Computed values

## CdSiP2 (I-42d, #122), (110) face, 6.0 Å thick film
r2SCAN+D4 results
remark: doubtful: it includes the strain energy of another functional's geometry
surface energy γ: 0.93 J m-2

## ScMnGe (P4/nmm), (001) surface, 6.7 Å film
optB86b-vdW results
remark: doubtful: it includes the strain energy of another functional's geometry
surface energy γ: 1.14 J m-2

## Co3AuSn2 (P-3m1, #164), (10-10) face, 7.5 Å thick film
PBEsol results
surface energy γ: 1.43 J m-2

## Ir3Co2 (R-3m), (10-11) surface, 9.2 Å film
LDA results
remark: doubtful: it includes the strain energy of another functional's geometry
surface energy γ: 3.57 J m-2